DFT results

Crystal	System	Method	Remark	Result
(2×1) reconstruction of clean Si(001)	band of the Si-H stretch of SiH bonded to two Cl and Ge (one mode per cell) at the reacting site after the step SiH2Cl2(g) → SiHCl2* + H* (at the two atoms of one dimer (bare Si and bare Ge)), in-plane cell area of 2.4 nm²	r2SCAN+rVV10	the product may have lower forms	d_avg of the bonds involved in the stretching mode 1.480 Å; Cartesian IFC between the bonded atoms in the bond direction 17.1 eV/Å²
α-cristobalite SiO2(101) with 4.9 single silanols per nm²	band of the O-H stretch of weakly hydrogen-bonded OH bonded to Si (2 modes per cell) at the reacting site before the step Mo(CO)6 → Mo(CO)5* + CO, 1.6 nm² cell	GGA-PBEsol	-	d_avg of the bonds involved in the stretching mode 0.985 Å